DFT results

According to r²SCAN, RhCoNi2Al4 [Amm2] has a net spin moment of 0.1 μB/atom.

According to GGA-PBEsol, Ce2CN2O2 [P-3m1, no. 164] (in the unit cell of Yb2CN2O2) has a net spin moment of 0.3 μB/atom.

According to optB86b-vdW, URuSn5 [P4/mmm, no. 123] has a net spin moment of 0.3 μB/atom.

According to LDA (VWN), TiTaFeCo [F-43m, no. 216] (-3% equibiaxial strain in (001), other strain components zero) has a net spin moment of 0.0 μB/atom.

At the mBEEF level, FeNi5 [Cmmm, no. 65] shows a net spin moment of 1.1 μB/atom.

At the r²SCAN level, UPd2Ge2 [I4/mmm, no. 139] (remark: not the ground state) shows a net spin moment of 0.6 μB/atom.

According to r2SCAN+rVV10, AgCu2F4 [P-42m, no. 111] (pressurized to 1 GPa) has a net spin moment of 0.1 μB/atom.

According to LDA+U, GdAu2Mg [Fm-3m, no. 225] has a net spin moment of 1.8 μB/atom.

At the DFT-LDA level, Rb3NiO2 [P42/mnm, no. 136] (FM spin arrangement) shows a net spin moment of 0.2 μB/atom.

At the r²SCAN level, LuVBiO [Pmma] shows a net spin moment of 0.0 μB/atom.

At the GGA-PBEsol level, Ti2Au3 [Cmcm, no. 63] (in the unit cell of Ti2Pd3) shows a net spin moment of 0.3 μB/atom.

At the GGA-PBEsol level, Hf2TiCrN4 [Imma] (Imma order with 62% unlike pairs) shows a net spin moment of 0.1 μB/atom.

According to M06-SX, BaLaFeTaO6 [I-4] (-2.4% uniaxial strain along [100]) has a net spin moment of 0.4 μB/atom.

According to rVV10+U, YUO4 [P4/mmm, no. 123] has a net spin moment of 0.2 μB/atom.

According to GGA-PBEsol, Mn3FeCo2Ni6 [Pmm2, no. 25] (+2% equibiaxial strain in (001), other strain components zero) has a net spin moment of 1.4 μB/atom.

At the EV93 level, LuCo2In [Pmma, no. 51] shows a net spin moment of 0.7 μB/atom.